Calculated properties

DD-PBE0 gives oxygen vacancy in amorphous In–Ga–Zn–O (In:Ga:Zn = 1:3:6) (Fermi level at the conduction band edge, relative to ½O₂) (remark: a learned potential made the glass; not checked against measurements) a sample-to-sample standard deviation of E_form at the most favourable site, charge state +2 of 0.24 eV and a sample-to-sample standard deviation of E_form at the most favourable site, charge state 0 of 0.15 eV.
DD-PBE0 gives interstitial H in amorphous In-Ga oxide (In:Ga = 2:1) (Fermi level at the conduction band minimum, against ½H2) (remark: a learned potential made the glass; not checked against measurements) a sample-to-sample standard deviation of E_form at the most favourable site, charge state +1 of 0.13 eV and a s.d. across samples of the lowest-energy-site defect formation energy (charge state -1, hydride-only data for charge state -1) of 0.21 eV.
DD-PBE0 gives hydrogen interstitial (H_i) in low-density amorphous InGaZnO₄, density 5.53 g/cc (Fermi level at the conduction band edge, relative to ½H₂) (remark: a learned potential made the glass; not checked against measurements) a sample-to-sample standard deviation of E_form at the most favourable site, charge state +1 of 0.14 eV and a s.d. across samples of the lowest-energy-site defect formation energy (charge state -1, hydride-only data for charge state -1) of 0.26 eV.
HISS gives H_i defect in amorphous In-Ga oxide, cation ratio In:Ga = 3:1 (Fermi level at the conduction band edge, relative to ½H₂) (remark: a learned potential made the glass; not checked against measurements) a sample-to-sample standard deviation of E_form at the most favourable site, charge state +1 of 0.17 eV and a s.d. across samples of the lowest-energy-site defect formation energy (charge state -1, hydride-only data for charge state -1) of 0.22 eV.
DFT-HSE06 gives O vacancy in amorphous In–Zn–O with a cation ratio In:Zn of 5:1 (Fermi level at the conduction band edge, relative to ½O₂) (remark: a learned potential made the glass; not checked against measurements) a sample-to-sample standard deviation of E_form at the most favourable site, charge state +2 of 0.16 eV and a sample-to-sample standard deviation of E_form at the most favourable site, charge state 0 of 0.28 eV.